First-principles data

Crystal & Symmetry & System & Theory & Remark & Result \\
\hline
ScNbGe & P4/nmm & - & HISS+SOC & - & density of states within about 0.4 eV of the Fermi level 0.617 states/eV per atom \\
ordered Cd$_{0.75}$Hg$_{0.25}$TlCl & I$\bar{4}$2m, no. 121 & - & r2SCAN-L & - & density of states within about 0.4 eV of the Fermi level 0.098 states/eV per atom \\
Fe$_{3}$N$_{2}$ & I4/mmm, no. 139 & -0.75% uniaxial strain parallel to [100] & SCAN & not the ground state; doubtful: the cells may be in different spin or electronic states, so their differences needn't come from the stated change & density of states within about 0.4 eV of the Fermi level 0.692 states/eV per atom; largest spin moment on one atom 2.998 μB \\
SnPb5SiC & I-4 & - & HSE12s & - & density of states within about 0.4 eV of the Fermi level 0.180 states/eV per atom \\
Mg$_{2}$Pd$_{2}$Al & C2/m, no. 12 & - & HSE06 hybrid DFT & - & density of states within about 0.4 eV of the Fermi level 0.302 states/eV per atom \\
In$_{3}$Ga$_{3}$NAs$_{5}$ & Pmm2, no. 25 & - & DFT-LDA & - & density of states within about 0.4 eV of the Fermi level 0.072 states/eV per atom \\
ordered Mg$_{0.5}$Hg$_{0.5}$Se & P4/mmm, no. 123 & - & r2SCAN meta-GGA & - & density of states within about 0.4 eV of the Fermi level 0.216 states/eV per atom; highest zone-centre vibration of the computed cell 175.8 cm⁻¹; energy of mixing from MgSe and HgSe in the Fm-3m structure 37.28 meV/atom \\
Sr$_{8}$RuIr$_{3}$ & Pm$\bar{3}$m, no. 221 & +2% uniaxial strain parallel to [111] & LAK & - & density of states within about 0.4 eV of the Fermi level 0.766 states/eV per atom; energy relative to the unstrained cell 0.718 meV/atom; uniaxial stress, positive in tension 0.394 GPa \\
Sc$_{2}$Mg & Cmcm, no. 63 & - & DFT-LDA & - & density of states within about 0.4 eV of the Fermi level 1.299 states/eV per atom \\
La2CuAuZn4Ge2 & Amm2 & - & HISS & - & density of states within about 0.4 eV of the Fermi level 0.315 states/eV per atom \\
ordered Y$_{3}$ZnAl$_{0.5}$In$_{1.5}$ & I4mm, no. 107 & - & r2SCAN meta-GGA & - & density of states within about 0.4 eV of the Fermi level 0.536 states/eV per atom \\
Hf$_{2}$CrN & P$\bar{3}$m1, no. 164 & - & DFT (PBEsol) & - & density of states within about 0.4 eV of the Fermi level 0.640 states/eV per atom; largest spin moment on one atom 2.117 μB \\
Al$_{5}$InAs$_{6}$ & P$\bar{3}$1m, no. 162 & -1% uniaxial strain parallel to [1$\bar{1}$00] & DFT (PBEsol) & - & density of states within about 0.4 eV of the Fermi level 0.315 states/eV per atom; energy relative to the unstrained cell 0.324 meV/atom; uniaxial stress, positive in tension -0.661 GPa \\
Ca$_{6}$Ni$_{3}$Pd$_{2}$Rh & Immm, no. 71 & - & HISS & - & density of states within about 0.4 eV of the Fermi level 0.349 states/eV per atom; highest zone-centre vibration of the computed cell 233.2 cm⁻¹; energy of mixing from Ca2NiPd and Ca2NiRh in the Fm-3m structure 4.654 meV/atom \\
A15 Nb & - & - & r2SCAN meta-GGA & - & density of states within about 0.4 eV of the Fermi level 1.316 states/eV per atom; highest zone-centre vibration of the computed cell 230.4 cm⁻¹ \\
Cr$_{10}$MnCu & C2/m, no. 12 & - & AM05 & - & density of states within about 0.4 eV of the Fermi level 1.290 states/eV per atom; largest spin moment on one atom 0.001 μB \\